First-principles data

When gallium interstitial near the heterointerface of an amorphous HfO$_2$ film on amorphous In$_3$GaZn$_2$O$_8$ (3.5 Å into the amorphous HfO2 from interface 1, bonded to 5 O at charge +3, bonded to 1 Hf + 3 O at charge +1) is calculated with TASK (remark: one site in one model; one charge is only metastable; not converged with the cell's size; the same calculation in HSE06 missed its lab check), the transition level above valence band of amorphous In3GaZn2O8 (+3/+2) is 2.69 eV and the transition level above valence band of amorphous In3GaZn2O8 (+3/+1) is 2.20 eV.

When Sc migration by the vacancy mechanism in PtAl2 [Fm-3m] (on Al's site, paired with a vacancy of Al) is calculated with RPBE on r2SCAN geometries (remark: the same calculation in r2SCAN missed its lab check), the activation energy of diffusion at a fixed vacancy concentration is 0.71 eV.

We ran CCSD(T) with measured sublimation enthalpies on the reaction RhCp(CO)2(g) + 29/4 O2(g) → Rh(s) + 7 CO2(g) + 5/2 H2O(g) and found that its reaction enthalpy at 298 K is -32.94 eV.

We ran RPBE//rev-vdW-DF2 on Cl loss from SiCl$_4$* to give SiCl$_3$* and Cl* on the Si-terminated (10-12) facet of TaSi$_2$ already carrying 6.5 I adatoms per nm² (supercell area of 1.53 nm²) (remark: the surface itself rearranges; an adsorbed state may be short-lived; the barrier may be too high, as the path starts above the reactants' lowest state; the layer rearranges into a higher form than its reference, and a lower one may exist; the search may have missed a lower arrangement of the layer; DFT didn't follow the whole path; the reactant is unbound in this method, so this means little) and found that its activation barrier from the adsorbed reactant is 4.02 eV.

We ran r2SCAN with half a core hole on an O atom (neighbours In at 2.07 Å (which has 5 O), In at 2.18 Å (6 O), In at 2.18 Å (6 O); 1.93 Å from the defect) at an O vacancy (charge +2; the missing O was bonded to 4 In; nearest metals In at 2.1 Å, In at 2.2 Å, In at 2.5 Å, In at 2.7 Å and In at 3.0 Å) in In-Ga-Zn oxide (amorphous, 10:1:1 metal atomic ratio) (remark: such values missed their lab check; a learned potential made the glass; includes a lasting rearrangement of the glass) and found that its shift of the onset of the O K-edge absorption (relative to the same atom without the defect) is -0.46 eV and its shift of the centroid of the O K-edge absorption (relative to the same atom without the defect) is -0.04 eV.

We ran HSE06 on r2SCAN+rVV10 geometries on a free-standing (001) film of 6 cation layers cut from tetragonal (P42/nmc) Hf0.5Zr0.5O2 (indexed on a 3.6 × 3.6 × 5.2 Å cell, Hf and Zr in alternate planes, with 1 × (O replaced by 2 Cl) on each face per 26 Å² cell) (remark: not checked against measurements; it may have no barrier to the lower form; only metastable; the k-mesh can miss a band edge) and found that its electron affinity (from the bulk band edge, mean of both faces) is 4.08 eV.

When an O vacancy in amorphous In-Ga-Sn-Zn oxide (In:Ga:Sn:Zn = 2:1:1:2) is calculated with hybrid DFT (HSE06) (remark: a learned potential made the glass; not checked against measurements), the standard deviation over sites of the lowest single-hop barrier (charge +2, the vacancy moves) is 0.34 eV.

We ran DFT (r2SCAN) on a Zn atom (bonded to 4 O; 2.35 Å from the defect) at an O vacancy (charge 0; the missing O was bonded to 1 In and 3 Zn; nearest metals Zn at 1.9 Å, In at 2.2 Å, Zn at 2.3 Å, Zn at 2.3 Å and In at 3.3 Å) in amorphous In-Zn mixed oxide with a molar In-to-Zn ratio of 2:1 (remark: not checked against measurements; a learned potential made the glass; includes a lasting rearrangement of the glass; with the core hole its sign may differ) and found that its initial-state Zn 1s binding-energy shift (relative to its element's mean in the defect-free film) is 0.36 eV and its initial-state Zn 1s binding-energy shift (relative to the same atom without the defect) is -0.05 eV.

We ran hybrid DFT (HSE06) on the point defect Mo$_{Si}$ in 4H-SiC [P6$_3$mc, hexagonal] (4H polytype, charge 0, spin 1, on the quasi-cubic site of Si, about C3v symmetry, nucleus: Mo with 4 C at 2.02 to 2.07 Å, part of the defect and with the most spin) (remark: transition-metal guests' couplings missed their lab check; the orbital term is left out, and may be large) and found that its principal ⁹⁵Mo hyperfine value (smallest in size) is 49.8 MHz, its principal ⁹⁵Mo hyperfine value (middle in size) is 61.2 MHz, its principal ⁹⁵Mo hyperfine value (largest in size) is 61.2 MHz and its core-polarization part of the isotropic ⁹⁵Mo hyperfine coupling is 15.0 MHz.

We ran DFT (r2SCAN) on Mg substituting for Si at the coincidence interface of tetragonal WSi$_2$(110) with Ti-terminated TiN(111) (substitution at the most open Si site, coverage one solute per 0.71 nm², 4 and 9 surface cells matched, relative rotation 0.2°, TiN strained 1.2% and 0.4%) (remark: not checked against measurements; an idealized interface, with no sites tried inside the TiN) and found that its segregation energy from a substitutional site in bulk WSi2 (negative if bound) is 0.19 eV.

When the band of the W-O stretch of O bonded to Hf and three W (the 3rd highest in wavenumber of 3 such; one mode per cell) at the reacting site after the step HfCl4 → HfCl3* + Cl* on W(110), with half a layer of O in threefold hollows (2×1) (1.1 nm² cell) is calculated with r2SCAN+rVV10 (remark: such values missed their lab check in r2SCAN+rVV10; the product may have lower forms), the harmonic wavenumber is 328 cm-1.

When the gas-phase dissociative electron attachment e⁻ + NbCl5(NMe3) → NbCl5⁻ + NMe3 is calculated with ωB97M-V//ωB97X-D3(BJ) (remark: not checked against measurements), the thermochemical threshold energy at 0 K is -2.45 eV.

We ran DD-RSH-CAM on B on La's site in rhombohedral LaAlO3 [R-3c] (remark: r2SCAN misplaces the host's 4f levels; a lower state may be missing; the host's gap may be too wide) and found that its transition level above valence band (+1/0) is 1.35 eV, its transition level below conduction band (+1/0) is 5.07 eV, its transition level above valence band (0/-2) is 5.84 eV and its transition level below conduction band (0/-2) is 0.58 eV.

When a single Ni adatom at a triangular-microfacet step edge (B step) on the (0001) face of Hf is calculated with transition-state theory on PBEsol (remark: the same calculation in r2SCAN+rVV10 missed its lab check on barriers), the rate per path of descending the step by a hop (25 °C) is 2.5e-12 s⁻¹, the rate per path of descending the step by a hop (100 °C) is 1.7e-07 s⁻¹, the rate per path of descending the step by a hop (250 °C) is 0.059 s⁻¹ and the rate per path of descending the step by a hop (400 °C) is 69 s⁻¹.

We ran hybrid DFT (HSE06) on B on Al's site next to interstitial N in wurtzite AlN [P63mc] (charge +1, spin 1, about Cs symmetry, nucleus: B with 4 N at 1.61 to 1.63 Å, part of the defect, 1.62 Å from the atom with the most spin) (remark: the ground state is unsure; in a test radical the isotropic part was over 25% off the all-electron value) and found that its isotropic ¹¹B hyperfine coupling a is 12.6 MHz and its axial ¹¹B hyperfine coupling b (A∥ = a + 2b) is 4.98 MHz.

We ran HSE06 on r2SCAN geometries on As-site-doped AlAs (F-43m) with 6.8×10²⁰ O atoms per cm³ (3.12% of that sublattice) (ordered neutral dopants, r2SCAN lattice parameters of the pristine host, site symmetry 3m, spin-orbit coupling neglected) (remark: not checked against measurements) and found that its shift on doping of the lowest level into which the conduction band edge splits (minority spin) is -0.488 eV, its spectral weight of the lowest level into which the conduction band edge splits (minority spin) is 8 %, its shift on doping of the second-lowest level into which the conduction band edge splits (minority spin) is 0.024 eV, its spectral weight of the second-lowest level into which the conduction band edge splits (minority spin) is 65 %, its shift on doping of the third-lowest level into which the conduction band edge splits (minority spin) is 0.203 eV and its spectral weight of the third-lowest level into which the conduction band edge splits (minority spin) is 24 %.